{"formula": "Li5Cd4", "sg": "P-3m1", "xc": "AM05", "remark": "doubtful: it includes the strain energy of another functional's geometry", "E_f [eV/atom]": -0.23}
{"formula": "TiMoSi4", "sg": "C2/m", "xc": "GGA-PBEsol", "EPC constant λ": 0.276, "electron mean free path (EMFP) at room temperature [nm]": 10.42}
{"formula": "MnRu", "sg": "P4/mmm", "xc": "GGA-PBEsol", "density of states within about 0.4 eV of the Fermi energy [states/eV per atom]": 1.144, "maximum zone-centre phonon frequency ω_max of the modelled cell [cm^-1]": 255.6, "largest on-site spin moment [Bohr magnetons]": 1.634}
{"formula": "LuGa4N5", "sg": "I4/m", "xc": "GGA-PBEsol", "lowest zone-center optical phonon frequency (negative if imaginary) [cm^-1]": -207.9, "orientationally averaged electronic relative permittivity ε_r,∞": 9.062, "long-wavelength index of refraction (isotropic average)": 3.010}
{"formula": "NaAg3Br3I", "sg": "Cm", "xc": "GGA-PBEsol", "polycrystalline longitudinal sound velocity [km/s]": 2.104, "transverse sound velocity v_t of the polycrystalline aggregate [km/s]": 0.856, "Θ_D (elastic) [K]": 91.69}
{"formula": "Ti2TaRe3", "sg": "P3m1", "xc": "HSE", "remark": "doubtful: it includes the strain energy of another functional's geometry", "E_f [eV/atom]": -0.40}
{"formula": "Ba2LaZrO6", "sg": "C2/m", "xc": "GGA-PBEsol", "Θ_D (elastic) [K]": 348.1}
{"formula": "MgHg3RhNi", "sg": "C2/m", "case": "at 4 GPa", "xc": "optB88-vdW", "density of states within about 0.2 eV of the Fermi energy [states/eV per atom]": 0.432}
{"formula": "Nb5Ni", "sg": "Cmmm", "case": "(001) biaxial strain, ε = +1%", "xc": "GGA-PBEsol", "calculated band gap [eV]": 0.00}
{"formula": "PrGaSe2", "sg": "Pm", "xc": "HSE", "total magnetic moment per atom [μ_B/atom]": 0.50}
{"formula": "Rb2AuCl", "sg": "Cmcm", "case": "+1.2% axial strain in the [010] direction", "xc": "PET-OMAD-S (machine-learned potential)", "strain energy [meV atom⁻¹]": 0.313, "axial stress under uniaxial loading (tensile positive) [GPa]": 0.234}
{"formula": "Sc2Cu2GeSn", "sg": "P3m1", "xc": "rMS-RPBEl", "density of states within about 0.2 eV of the Fermi energy [states/eV per atom]": 0.192}
{"formula": "MoWGe4", "sg": "Cmmm", "xc": "WC", "average volume per atom [Å^3/atom]": 15.0}
{"formula": "MgCdZnSe2S", "sg": "P1", "xc": "r²SCAN", "orientationally averaged electronic relative permittivity ε_r,∞": 5.323, "long-wavelength index of refraction (isotropic average)": 2.307}
{"formula": "C2MgN2S2", "sg": "P21/c", "xc": "OFR2", "hole effective mass (harmonic mean over directions) [m_0]": 2.285}
{"formula": "Ir5Pt3", "sg": "P4/mmm", "case": "at 7.5 GPa", "xc": "r²SCAN-L", "density of states within about 0.2 eV of the Fermi energy [states/eV per atom]": 1.315}
{"formula": "ZrPd3Au2", "sg": "Cmmm", "case": "-2% biaxial strain in the (001) plane", "xc": "EAM (force field)", "average volume per atom [Å^3/atom]": 17.0}
{"formula": "pirquitasite (Ag2ZnSnS4)", "sg": "I-4", "xc": "r²SCAN+SOC", "average volume per atom [Å^3/atom]": 23.0}
{"formula": "Ti3RhAl3Sn2", "sg": "P-62m", "xc": "r²SCAN", "crystal density [g/cm3]": 5.901, "mean NN distance [Å]": 2.600, "a-axis lattice constant [Å]": 6.890, "c-axis lattice parameter [Å]": 3.866, "⟨d_NN⟩ (Ti site, 11-fold coordination) [Å]": 2.980}
{"formula": "NaRhTe2", "sg": "R-3m", "xc": "GGA-PBEsol", "E_f [eV/atom]": -0.54}
{"formula": "Hf2TaRu", "sg": "P4/mmm", "xc": "rSCAN", "average volume per atom [Å^3/atom]": 18.3}
{"formula": "CdMg2Se2Te", "sg": "Cmc21", "xc": "r²SCAN", "remark": "without LO-TO splitting", "maximum zone-center phonon frequency (no LO-TO splitting) [cm^-1]": 290}
{"formula": "Bi2S3", "sg": "R-3c", "case": "-0.8% axial strain in the [0001] direction", "xc": "rSCAN", "calculated direct band gap [eV]": 1.662, "measured": "Bi2S3 (Pnma): smallest direct gap = 1.7 eV (electrodeposited film)"}
{"formula": "SrCu2", "sg": "I41/amd", "xc": "GGA-PBEsol", "lowest zone-center optical phonon frequency (negative if imaginary) [cm^-1]": 88.53, "phonon-limited basal-plane resistivity at room temperature [uOhm cm]": 16.51, "c-axis electron-phonon resistivity at room temperature [uOhm cm]": 8.170, "EPC constant λ": 0.201, "electron mean free path (EMFP) at room temperature [nm]": 15.23}